Q: What does DFT-r2SCAN give for ZrPtZn in Pnma?
A: The spectral extent of optical hyperbolicity is 0.00 eV and the mean imaginary dielectric constant ε₂ due to interband transitions at wavelengths of 800 to 2500 nm is 48.

Q: What does DFT-r2SCAN give for Sc6Co5Ru in Immm?
A: The Sc 3d PDOS at E_F (states/eV/Sc atom) is 0.18, the Co 3d PDOS at E_F (states/eV/Co atom) is 0.17 and the Ru 4d PDOS at E_F (states/eV/Ru atom) is 0.17.

Task: estimate the DFT-r2SCAN result for Sc6SiP2Se3 in C2/m.
Answer: interband ε_2 at 0.5 eV 2.1, interband ε_2 at 0.75 eV 2.4, interband ε_2 at 1 eV 3.0, interband ε_2 at 1.25 eV 6.8, interband ε_2 at 1.5 eV 7.7 and interband ε_2 at 2 eV 9.9

Q: What does DFT-r2SCAN give for iron monostannide in C2/m?
A: The total spin mag. moment incl. SO coupling is 2.44 μB per formula unit.

Task: estimate the DFT-r2SCAN result for AlTi4C2P in P-6m2.
Answer: ħω_p (intraband, unscreened) 3.90 eV, smallest principal Drude plasma energy ħω_p 2.60 eV, lowest plasmon frequency 17.13 eV, solar absorptance of an opaque sample 49 %, visible transmittance T_vis at a film thickness of 10 nm 27 % and spectral extent of optical hyperbolicity 0.00 eV

Task: estimate the DFT-r2SCAN result for ZnIr2Ru in P4/mmm.
Answer: CIE 1976 lightness 84, a* 3, b* (CIELAB color) -2 and metric chroma C*_ab 4

Q: What does DFT-r2SCAN give for MoNa3O3N in Pmn2_1?
A: The single-crystal elastic constant C44 is 16.8 GPa, the single-crystal elastic constant C55 is 23.5 GPa and the single-crystal elastic constant C66 is 17.6 GPa.

Q: What does r2SCAN+rVV10 give for FeY2 in I4/mmm?
A: The interband ε_2 at 0.5 eV is 41, the interband ε_2 at 0.75 eV is 29, the interband ε_2 at 1 eV is 33, the interband ε_2 at 1.25 eV is 29, the interband ε_2 at 1.5 eV is 24 and the interband ε_2 at 2 eV is 16.